Computed values

compound, symmetry, system, functional, remark, result
TiSe2, P63mc, -0.8% biaxial strain in the (0001) plane, rVV10, -, lowest zone-centre optic mode frequency (negative when imaginary) 20.91 cm⁻¹
ScGaAl2N4, Cmmm, "+1.5% uniaxial strain along [100], other dimensions held", r2SCAN, -, lowest zone-centre optic mode frequency (negative when imaginary) 171.2 cm⁻¹
AgTlSe2, No. 166, -, LDA, -, lowest zone-centre optic mode frequency (negative when imaginary) 74.61 cm⁻¹
TaCrN, No. 129, in the ZrCrN lattice, PBEsol, -, lowest zone-centre optic mode frequency (negative when imaginary) 95.36 cm⁻¹
Rb3AgBr2, I4/mmm, -, r2SCAN, -, lowest zone-centre optic mode frequency (negative when imaginary) 20.98 cm⁻¹
hexagonal InFeO3, -, at 12 gigapascals, HSE06, not the ground state, lowest zone-centre optic mode frequency (negative when imaginary) 82.11 cm⁻¹
PbMgZn2Se2Te2, Cm, on the lattice of PbZn2CdSe2Te2, r2SCAN, doubtful: this method may have relaxed the cell to another structure than the given one, lowest zone-centre optic mode frequency (negative when imaginary) 32.37 cm⁻¹
LaO2, No. 12, -, PBEsol, -, "lowest zone-centre optic mode frequency (negative when imaginary) 102.3 cm⁻¹; average κ_L at 300 K 8.553 W m-1 K-1; mean phonon thermal conductivity κ_ph at 300 K, excluding phonon-isotope scattering 8.555 W m-1 K-1"